Simulation summary

HSEsol run on intermetallic Fe5Co3PtNi(110) surface (P4mm), 3.8 Å film (remark: doubtful) finished: E_vac − EF = 4.53 eV
GGA-PBEsol run on titanium tantalum niobium germanide (Ti3Ta2NbGe4) (Amm2) finished: density of states within about 0.4 eV of the Fermi energy = 0.407 states/eV per atom, formation energy referenced to the Amm2 phases of Ti3Ta3Ge4 and Ti3Nb3Ge4 = -8.668 meV atom⁻¹
AM05 run on intermetallic Nb9Ni2Pt16 (C2/m), middle pair finished: density of states within about 0.4 eV of the Fermi energy = 0.596 states/eV per atom
GGA-PBEsol run on intermetallic NiCuSn6 (R-3), Co_{Ni}, 1 in 4 finished: density of states within about 0.4 eV of the Fermi energy = 0.469 states/eV per atom
r2SCAN meta-GGA run on AuCoF6 (P-1), sheet, 1 layer finished: net magnetization = 0.50 μB per atom
OFR2 run on intermetallic PdAu6Cu (P4/mmm), V_{Au} (q = 0) (next to 8 Au and 4 Pd), 32-atom cell, from the pure elements (remark: doubtful: it includes the strain energy of another functional's geometry) finished: defect formation enthalpy ΔHf = 1.07 eV
DFT-LDA run on intermetallic Co7Cu (Fm-3m), Co_{Cu} (q = 0), 32-atom cell finished: density of states within about 0.4 eV of the Fermi energy = 1.270 states/eV per atom, spin polarisation near the Fermi level = -58.34 %, total spin moment per cell = 45.45 μ_B, largest atomic spin magnetic moment = 1.596 μ_B
r2SCAN meta-GGA run on uranium thallium selenide (U2TlSe6) (Immm), (100) surface, 3.9 Å film finished: density of states within about 0.2 eV of the Fermi energy = 0.400 states/eV per atom, spin polarisation near the Fermi level = 48.19 %, largest atomic spin magnetic moment = 2.226 μ_B
HSE06 hybrid DFT run on Sc2SiTe(10-10) surface (R-3m), 3.4 Å film (remark: doubtful: it includes the strain energy of another functional's geometry) finished: specific surface energy = 1.27 J m-2
GGA-PBEsol run on ordered CsNa0.5Li0.5GeF6 (C2) finished: strong-absorption onset (α = 10 μm⁻¹) = 7.030 eV, optical reflectivity at a wavelength of 589 nm = 3.295 %, refractive index at 589 nm = 1.444, extinction coefficient κ (λ = 589 nm) = 0.000, refractive index at 193 nm = 1.642, extinction coefficient κ (λ = 193 nm) = 0.014
DFT-LDA run on intermetallic NbIr3 (Pm-3m), Ag_{Nb}, 25% Ag finished: density of states within about 0.4 eV of the Fermi energy = 0.700 states/eV per atom
r2SCAN meta-GGA run on ordered Cd0.4Zn0.6S0.2Se0.8(100) surface (C2), 13.7 Å film finished: ionization energy = 5.71 eV
GGA-PBEsol run on sodium calcium cobalt hydride (NaCaCoH6) (F-43m) finished: lowest ω_opt(Γ) (< 0 if imaginary) = 191.1 cm-1, orientationally averaged electronic relative permittivity εr,∞ = 4.204, long-wavelength index of refraction (isotropic average) = 2.050, birefringence (ne − no) = 0.000
GGA-PBEsol run on zinc tungsten oxide (P2/c), Sc_{Zn}, 12.5% Sc finished: calculated max. energy gap near EF = 2.959 eV, calculated ε(lowest unoccupied) − ε(highest occupied) = 0.000 eV
HSE06 hybrid DFT run on ScHf5C6 (C2/m), (010) surface, 9.8 Å film finished: E_vac − EF = 3.78 eV
SevenNet-0 (machine-learned potential) run on VBaAsO6 (P312) finished: Hill shear modulus = 33.78 GPa, VRH-averaged elastic modulus E = 90.06 GPa, C11 = 180.7 GPa, C12 = 93.83 GPa, C13 = 48.93 GPa, C33 = 109.3 GPa